Calculated properties

Crystal  Space group  Case  Functional  Remark  Formation enthalpy [eV per atom]  measured
orthorhombic Ga3In3PAs5  Pmm2  -  PET-OMat-S (machine-learned potential)  -  -0.27  -
trigonal AlGaInAs3  P3m1  -  PET-MAD-S 1.6+D3(BJ) (machine-learned potential)  -  -0.45  -
TaWS4  -  sheet  r2SCAN  doubtful: it includes the strain energy of another functional's geometry  -1.05  -
hexagonal MnPdSi  P-62m  -  PET-OMat-S (machine-learned potential)  -  -0.38  -
orthorhombic CoMn2B2O6  Pnnm  -  PBE+U  -  -2.31  -
CuVS2  P-3m1  -  r2SCAN  not the ground state  -0.79  -
trigonal Al3IrPt4  P3m1  -  PBEsol  -  -0.62  -
orthorhombic CrTiB3  Cmcm  -  optB88-vdW  doubtful: it includes the strain energy of another functional's geometry  -0.56  -
paraelectric TaLiO3  -  -  LDA  doubtful: it includes the strain energy of another functional's geometry  -3.01  TaLiO3 (hexagonal, R3c): formation enthalpy -2.9418 eV/atom (298 K)
tetragonal CoCrSr2O6  P4/mmm  -  PBEsol  -  -2.18  -
orthorhombic Al2MgO4  Imma  -  PBE+D3(BJ)  doubtful: it includes the strain energy of another functional's geometry  -2.97  Al2MgO4 (spinel, Fd-3m): formation enthalpy -2299.3 kJ/mol (298 K)
FeCo2Pd  P4/mmm  -  PET-OMat-S (machine-learned potential)  -  0.02  -
tetragonal ZrHfPb2O6  P4/mmm  -  PBE  doubtful: it includes the strain energy of another functional's geometry  -2.49  -
GaAg  Pm-3m  -  r2SCAN  -  0.13  -
tetragonal Ru2MoZrN2  P4mm  -  MACE-MPA-0 (machine-learned potential)  -  0.18  -
trigonal Sc3B5N8  P3m1  -  PET-MAD-S 1.6 (machine-learned potential)  doubtful: it includes the strain energy of another functional's geometry  -0.52  -
orthorhombic Hf4CN2  Cccm  -  PBEsol  -  -1.43  -
ScBi2AlO6  P-6m2  -  PBEsol  doubtful: it includes the strain energy of another functional's geometry  -2.14  -
Ti3C2 MXene  P63/mmc  -  PET-MAD-S 1.6 (machine-learned potential)  -  -0.80  -
tetragonal ScP2S4I  P4/mmm  -  PBEsol  -  -0.54  -
trigonal Ge3SSe2  P-3m1  -  PBE  doubtful: it includes the strain energy of another functional's geometry  -0.20  -
orthorhombic Al4P3As  Amm2  -  SevenNet-l3i5 (machine-learned potential)  -  -0.61  -
trigonal MoWTa  P3m1  -  PET-OMat-S (machine-learned potential)  -  0.29  -
monoclinic AlGa3Se6  Cm  -  PBE  -  -0.55  -
BaCaYNbO6  F-43m  -  PBEsol  doubtful: it includes the strain energy of another functional's geometry  -3.07  -
rhombohedral In2Cu3Rh3  R-3m  -  revPBE  doubtful: it includes the strain energy of another functional's geometry  -0.01  -
trigonal GeBi2Sb2Te7  P-3m1  -  LDA  -  -0.15  -
tetragonal NbBiSe4  P-4m2  -  MACE-MPA-0 (machine-learned potential)  doubtful  -0.33  -
Pb2ZrNbO6  Fm-3m  -  PBE  -  -2.20  -
InAlNSb  P-4m2  -  PBEsol+D3  doubtful: it includes the strain energy of another functional's geometry  -0.06  -
trigonal Al2YScO6  P-3m1  -  PBEsol  -  -3.31  -
monoclinic AlInAu3La  P2/m  -  PBE  -  -0.58  -